- K6Li5TlBa5Zn6GeF36 (Cm): r²SCAN theoretical E_gap 4.32 eV
- LiMg2Hf2TaN6 (Fddd): PBEsol theoretical minimum direct band gap 0.44 eV
- TeSO6 (P-1): r²SCAN crystallographic density D_x 3.93 g/cm³, cohesive energy E_c 3.78 eV atom⁻¹
- Y2AlIrW2O12 (P21): HSE06 theoretical minimum direct band gap 2.51 eV
- TlPr23As8O48 (P1): HSE06 (remark: 4f levels left out) theoretical electronic band gap E_g with SOC included 3.56 eV
- Y4O3N2 (Cmcm): r²SCAN mean atomic volume 14.2 A^3/atom
- LaC9 (P6/mmm): r²SCAN+rVV10 crystallographic density D_x 3.63 g/cm³, energy relative to competing phases 37 meV atom⁻¹, cohesive energy E_c 7.44 eV atom⁻¹, total density of states (TDOS) at E_F 0.17 per eV per atom
- GeAs4S8(100) (F-43m): r²SCAN+rVV10 semi-local DFT electron affinity (EA) 4.50 eV, E_vac − E_VBM (semilocal DFT) 5.51 eV
- Ba2SrLa2Cu2Ti3O15 (Pc): r²SCAN+U (remark: the crystal is unstable) decomposition energy per O2 released 0.77 eV per molecule
- Sr2NCl (R-3m): DD-r²SCANH with spin-orbit coupling theoretical E_gap 3.70 eV
- NiMoO4 (R-3): r²SCAN+U+rVV10 crystallographic density D_x 4.58 g/cm³
- Li2Ga2SnGeO8 (R3): a learned potential, on a structure that the potential relaxed and DFT didn't equilibrium volume V_0 from ML force field relaxation only (no DFT relaxation) 12.88 A^3/atom, energy of formation ΔE_f from a machine-learned interatomic potential at the geometry optimized with that potential rather than DFT -2.146 eV atom⁻¹, MLIP energy above competing phases (MLIP-relaxed structure, no DFT relaxation) 85 meV atom⁻¹
- YbPtCu4 (F-43m): r²SCAN crystallographic density D_x 12.21 g/cm³, energy relative to competing phases 51 meV atom⁻¹, cohesive energy E_c 4.24 eV atom⁻¹, total density of states (TDOS) at E_F 0.52 per eV per atom
- θ-Al2O3 (C2/m): r²SCAN net magnetic moment μ 0.00 μB/atom
- CsSn9Se12S6 (P-3m1): r²SCAN+rVV10 formation energy per atom -0.50 eV atom⁻¹
- RuOF2 (Cc): r²SCAN modulus of rigidity (G) 48 GPa, Young's modulus 115 GPa
- RuSeS (P213): r²SCAN formation energy per atom -0.59 eV atom⁻¹
- RuAsP(102) (P212121): r²SCAN (remark: on (102), nearest to Ru) H2 dissociation barrier relative to the adsorbed molecule at the r2SCAN level 0.26 eV, r2SCAN saddle-point energy for H2 dissociation -0.30 eV
- NiTi11O24 (Pmma): HSE06 theoretical E_gap 1.87 eV
- Sc3InO6 (R-3): HSE06 net magnetic moment μ 0.00 μB/atom
- NaSr5GdMg5O12 (P21/m): r²SCAN formation energy per atom -2.87 eV atom⁻¹
- WIr8Tl (Cmmm): r²SCAN mean atomic volume 16.3 A^3/atom
- RhSeCl(11-20) (R3m), slab: large: learned potential, on a structure that it relaxed and DFT didn't MLIP adsorption energy of H (MLIP-relaxed structure, no DFT relaxation) -0.75 eV
- Zn2GeSe4 (I-4): r²SCAN+rVV10 modulus of rigidity (G) 28 GPa, Young's modulus 70 GPa